DFT results

Pt5TiSi (P4/mmm) / r2SCAN / average Bader charge of Ti: 1.72 e / average Bader charge of Pt: -0.65 e / average Bader charge of Si: 1.51 e
Al2Pd5Si (Pbam) / r2SCAN / average Bader charge of Pd: -0.91 e / average Bader charge of Al: 1.83 e / average Bader charge of Si: 0.89 e
U2LaK3Te6 (C2/m) / r2SCAN+rVV10 / average Bader charge of K: 0.79 e / average Bader charge of La: 1.74 e / average Bader charge of U: 1.73 e / average Bader charge of Te: -1.26 e
ZnTl2CsCl5 (I4/mcm) / r2SCAN+rVV10 / average Bader charge of Cs: 0.87 e / average Bader charge of Tl: 0.76 e / average Bader charge of Zn: 1.16 e / average Bader charge of Cl: -0.71 e
Ti5KS8 (C2/m) / r2SCAN / average Bader charge of K: 0.85 e / average Bader charge of Ti: 1.70 e / average Bader charge of S: -1.17 e
YSrSi4N7 (P6_3mc) / r2SCAN / average Bader charge of Sr: 1.57 e / average Bader charge of Y: 2.16 e / average Bader charge of Si: 3.14 e / average Bader charge of N: -2.33 e
Sn2NiBaGe (I4mm) / r2SCAN / average Bader charge of Ba: 1.21 e / average Bader charge of Ni: -0.50 e / average Bader charge of Sn: -0.06 e / average Bader charge of Ge: -0.58 e
Ag3SbO4 (P4_122) / r2SCAN / average Bader charge of Ag: 0.62 e / average Bader charge of Sb: 2.98 e / average Bader charge of O: -1.21 e
FeSi-type CrSi / r2SCAN / average Bader charge of Cr: 0.47 e / average Bader charge of Si: -0.47 e
TaCsSe3 (P6_3mc) / r2SCAN+rVV10 / average Bader charge of Cs: 0.82 e / average Bader charge of Ta: 1.85 e / average Bader charge of Se: -0.89 e
AuRh3La2Ge4 (P-4m2) / r2SCAN / average Bader charge of La: 1.60 e / average Bader charge of Rh: -0.82 e / average Bader charge of Au: -0.77 e / average Bader charge of Ge: 0.01 e
La3AsO3 (C2/m) / r2SCAN / average Bader charge of La: 1.97 e / average Bader charge of As: -1.75 e / average Bader charge of O: -1.39 e
Rh4CaAs2 (P4_2/mnm) / r2SCAN / average Bader charge of Ca: 1.42 e / average Bader charge of Rh: -0.26 e / average Bader charge of As: -0.19 e
Cs3Sb2I6Cl3 (P-3m1) / r2SCAN+rVV10 / average Bader charge of Cs: 0.86 e / average Bader charge of Sb: 1.24 e / average Bader charge of I: -0.49 e / average Bader charge of Cl: -0.72 e
LiSiBO4 (I-4) / r2SCAN / average Bader charge of Li: 0.91 e / average Bader charge of Si: 3.33 e / average Bader charge of B: 2.45 e / average Bader charge of O: -1.67 e
ZrHfSc3 (C2/m) / r2SCAN / average Bader charge of Sc: 0.92 e / average Bader charge of Hf: -1.44 e / average Bader charge of Zr: -1.33 e
Ga2Zn2Au7 (Imm2) / r2SCAN / average Bader charge of Au: -0.39 e / average Bader charge of Zn: 0.64 e / average Bader charge of Ga: 0.71 e
RaRb2Br4 (I-42d) / r2SCAN+rVV10 / average Bader charge of Rb: 0.84 e / average Bader charge of Ra: 1.60 e / average Bader charge of Br: -0.82 e
C8H14N4O4 (P-1) / r2SCAN+rVV10 / average Bader charge of C: 0.71 e / average Bader charge of H: 0.34 e / average Bader charge of O: -1.28 e / average Bader charge of N: -1.35 e
L1₁-ordered CuPt / r2SCAN / average Bader charge of Pt: -0.34 e / average Bader charge of Cu: 0.34 e
PdFeCa2O6 (C2/m) / r2SCAN+U / average Bader charge of Ca: 1.61 e / average Bader charge of Fe: 1.95 e / average Bader charge of Pd: 1.51 e / average Bader charge of O: -1.12 e
Ni9Zr2Ca (R-3m) / r2SCAN / average Bader charge of Ca: 1.31 e / average Bader charge of Zr: 1.53 e / average Bader charge of Ni: -0.49 e
IrZr4N2 (Cmcm) / r2SCAN / average Bader charge of Zr: 1.62 e / average Bader charge of Ir: -2.58 e / average Bader charge of N: -1.95 e
In3Ni2Sr2 (C2/m) / r2SCAN / average Bader charge of Sr: 1.29 e / average Bader charge of Ni: -0.73 e / average Bader charge of In: -0.37 e